diamond-cubic germanium, Pt diffusing interstitially, path: the lowest for long-range travel, charge 0
functional: HSE
remark: the same calculation in r2SCAN missed its lab check
migration volume (positive if pressure raises the barrier): -2.6 Å3
biaxial strain sensitivity of the activation energy for migration, (001) plane, tension positive, signed minimum over orientations: 11 meV/%
rate of change of the diffusion barrier with equibiaxial tensile strain in the (001) plane, highest value over orientations: 24 meV/%
min. dE_m/dε over orientations (uniaxial stress ∥ [110], tensile ε > 0): -11 meV/%
highest change in migration barrier per unit tensile strain over all orientations, uniaxial stress along [110]: 34 meV/%

amorphous In-Ga oxide (In:Ga = 1:1), Ga atom (bonded to 4 O; 3.48 Å from the defect) at an O vacancy holding one H (charge +1; as H on metal; the missing O was bonded to 2 In and 2 Ga; nearest metals In at 2.2 Å, Ga at 2.4 Å, Ga at 2.4 Å, In at 2.8 Å and Ga at 3.4 Å)
functional: HSE06 on r²SCAN geometries
remark: such values missed their lab check; a learned potential made the glass
⁷¹Ga quadrupolar coupling constant C_Q: -15.0 MHz

H-covered GaN(0001) surface with (2×2) periodicity and N adatoms, reaction H* + H* → H2(g) (recombinative desorption) at an adatom and the nearest rest atom (N-H and Ga-H), lateral cell area of 1.05 nm²
functional: r²SCAN+rVV10
ΔE_ZPE of activation: -0.16 eV
zero-point energy correction to the reaction energy to the separated products: -0.22 eV

gas-phase ion-pair formation e⁻ + GaMe3(CO) → GaMe3⁻ + CO⁺ + e⁻
functional: B2GP-PLYP-D3(BJ)//ωB97X-D3(BJ)
remark: not checked against measurements
thermochemical threshold at 0 K: 14.40 eV

amorphous InGaZnO4 (cooled at 3 K/ps), Ga atom (with a share of the trapped electrons; neighbours O at 1.90, 1.94 and 1.97 Å; nearest metal In at 2.71 Å; 1.58 Å from the defect) at an O vacancy holding one H (charge -1; as H on metal; the missing O was bonded to 1 In and 2 Ga; nearest metals Ga at 1.6 Å, In at 1.6 Å, Ga at 2.2 Å, In at 3.1 Å and Ga at 3.6 Å)
functional: HSE06 ΔSCF on r²SCAN geometries
remark: not checked against measurements; a learned potential made the glass; metals trap two of the electrons, and in HSE06 such forms are almost never as stable as charge +1; without the cell's charged background, about 0.2 eV higher per unit of positive charge
Ga 2p binding energy relative to the average for gallium in the defect-free film: -0.48 eV

SiHF* → SiF* + H* on Mo(110)
functional: rev-vdW-DF2
breaking Si-H bond distance at the TS: 2.09 angstrom
magnitude of the TS imaginary frequency with the slab atoms held fixed: 407 1/cm
net adsorbate charge at the transition state from Bader analysis: -0.50 e
zero-point energy contribution to the forward activation barrier: -0.05 eV

gas-phase reaction AlH2(iPr) → AlH3 + propene
functional: PBE0-D3(BJ)
remark: not checked against measurements
reaction enthalpy at 298 K: 110.7 kJ mol⁻¹
reaction entropy ΔSr (298 K, 1 bar): 136 J/(mol K)

In-Zn-O in the amorphous phase (In:Zn at. ratio 1:1), O atom (of a hydroxyl; neighbours Zn at 1.96 Å (which has 4 O), Zn at 2.03 Å (5 O), Zn at 2.04 Å (4 O); H at 1.031 Å; 1.03 Å from the defect) at interstitial H (charge -1; as a hydroxyl; nearest metals Zn at 2.5 Å, Zn at 2.6 Å, Zn at 2.7 Å, In at 2.8 Å and Zn at 3.0 Å)
functional: HSE06 on r²SCAN geometries
remark: such values missed their lab check; a learned potential made the glass; it may ionize in a larger cell; metals trap two of the electrons, and in HSE06 such forms are almost never as stable as charge +1; includes a lasting rearrangement of the glass
¹⁷O quadrupole coupling constant (C_Q): -2.93 MHz
η (EFG): 0.49

tetragonal SrTiO3 (I4/mcm), Al on Ti's site, charge +1, spin 1, about C1 symmetry, nucleus: O with 2 Ti at 1.96 Å and 2 Sr at 2.62 to 2.71 Å, 2.71 Å from the atom with the most spin, mean of 2 alike
functional: r²SCAN on HSE06 geometries
remark: some of the distortion may be the host's own
quadrupolar coupling constant χ of oxygen-17: -1.35 MHz
N↑ − N↓ in the atom's Voronoi cell: 0.071 electrons

the gas-phase dissociation BHFCl → BHCl + F
functional: CCSD(T)//ωB97X-D3(BJ)
remark: not checked against measurements
ΔE_diss(0 K): 7.21 eV

bare NiAl(110), C atom (in a molecule with no bond to the surface; bonded to 3 H and C; one of 2 alike) of intact adsorbed Ru(EtCp)2, coverage 1.08 per nm²
functional: PBEsol ΔSCF on r²SCAN+rVV10 geometries
remark: not checked against measurements; the hole is probably overscreened in this small cell
core-level C 1s binding-energy shift (relative to C bonded to 3 H and C in gaseous Ru(EtCp)2, after adding the adsorbate-free surface's work function): -0.92 eV

Al(NEt2)3 adsorbed on α-cristobalite SiO2(101) with 4.9 single silanols per nm², coverage 0.61 per nm², intact
functional: RPBE-D3//r²SCAN+rVV10
remark: the same calculation in r2SCAN+rVV10 missed its lab check; counts from the monomer, though the vapour can be largely dimers; at best metastable, as a reacted form is lower in r2SCAN+rVV10
adsorption energy, negative when adsorption is favourable: -1.25 eV

gaseous CF3CH2OH⁻, doublet, in loosely held pieces, anion of: 2,2,2-trifluoroethanol
functional: ωB97X-D3(BJ)
remark: the ion is at best metastable
zero-point energy: 1.369 eV

H transfer from adsorbed CHNH to the Mo/Si-terminated tetragonal MoSi2(110) surface to give CNH* and H*
functional: optB88-vdW//rev-vdW-DF2
remark: not checked against measurements
reaction energy at infinite separation of the adsorbed species: 0.91 eV

cubic indium arsenide (F-43m, #216), Sn_As, charge state -1, free-carrier scattering neglected, defect concentration 1 × 10²⁰ cm⁻³
functional: r²SCAN + T-matrix and Boltzmann transport
remark: this method missed its lab check on dopants that give free carriers; the defect's scattering is probably a little low; the host's gap nearly or wholly closes in this functional
LTC at 300 K with a 20 nm boundary MFP: 2.82 W/m-K
LTC at 300 K with a 100 nm boundary MFP: 5.75 W/m-K
LTC at 300 K with a 1000 nm boundary MFP: 11.2 W/m-K

reaction Rh(acac)(cod)(g) + 11/2 N2H4(g) → Rh(s) + 11 HCN(g) + 2 CO(g) + 15 H2(g), acac: acetylacetonate, cod: 1,5-cyclooctadiene
functional: RPBE//rev-vdW-DF2
remark: this method missed its lab check, putting depositions too far uphill
ΔEel for the reaction: 13.91 eV
reaction free energy at 200 °C with each gas at 1 bar: -4.88 eV
reaction free energy at 300 °C with each gas at 1 bar: -7.92 eV
reaction free energy at 400 °C with each gas at 1 bar: -11.01 eV

a-SiO2 with OH:Si = 1:6 (Si36O75H6 cell), one HCl molecule, lowest-energy interstitial site of one cell, centre 3.1 Å from the nearest pristine host atom, shortest contact with the host H···O 1.87 Å
functional: r²SCAN on r²SCAN+rVV10 geometries
remark: not checked against measurements; the glass is a bond-switching model
binding energy of the dissolved species in the host (free gas as zero, negative if bound): -0.19 eV

Ru (P63/mmc), randomly placed Al atoms on Ru sites, 3.1 per 100 lattice sites
functional: GGA-PBEsol
minimum interatomic distance r_min for Al-Al pairs: 2.70 angstrom
closest Al···Ru contact: 2.62 angstrom
minimum interatomic distance r_min for Ru-Ru pairs: 2.58 angstrom

diamond cubic Si (Fd-3m), Al on Si's site next to interstitial O, charge 0, spin 1/2, about Cs symmetry, nucleus: Al with 1 O at 1.69 Å and 3 Si at 2.39 to 2.55 Å, part of the defect, 2.55 Å from the atom with the most spin
functional: r²SCAN on HSE06 geometries
remark: this charge is never the stable one; probably depends on the cell's size; sensitive to the k-mesh; the isotropic part lacks core polarization
a_iso(²⁷Al): 0.45 MHz
²⁷Al anisotropic hyperfine constant b (A∥ = a + 2b): 12.7 MHz

gaseous tetrachlorooxotungsten (WOCl4), W atom (bonded to O and 4 Cl), isolated gas-phase molecule
functional: PBEsol ΔSCF on r²SCAN+rVV10 geometries
remark: its lab check passed, but lacked some of these elements; functionals disagree widely; less sure for a transition metal in a compound
EB(W 4f7/2) − EB(W 4f7/2 of W bonded to 6 F in gas-phase WF6): -2.77 eV

gas-phase ion-pair formation e⁻ + SiEtCl2 → SiEtCl⁺ + Cl⁻ + e⁻
functional: r²SCAN-D4//ωB97X-D3(BJ)
remark: not checked against measurements
thermochemical threshold at 0 K: 8.22 eV

amorphous Si3N4, surface groups: 4.3 NH2/nm² + 4.3 NH/nm², tricarbonyl(trimethylenemethane)ruthenium adsorbed on a full inhibitor layer of butanoic acid (bound by nPrCOOH + NH2* → C4H7O2* + NH3; 4.3 per nm²), less one molecule per cell,, slab cell with a surface area of 1.16 nm²
functional: ωB97M-V//r²SCAN+rVV10
remark: not checked against measurements; one patch of a glass that a learned potential made; the slab has a lower form
molecular E_ads, negative for exothermic adsorption: -0.66 eV

reaction SiBr3Cl* → SiBr2Cl* + Br* on Si-terminated ZrSi2(021) (axes c < a < b)
functional: RPBE//rev-vdW-DF2
remark: the reactant is unbound in this method, so this means little
Ea from the adsorbed reactant: 0.35 eV

CH3I surface species on a Mo3Si(110) slab with silicon termination
functional: rev-vdW-DF2
remark: this method missed its lab check
surface binding energy of the adsorbate, Eb (negative if bound): -0.77 eV
formation energy E_f with respect to gaseous CH4, HI and H2: -0.11 eV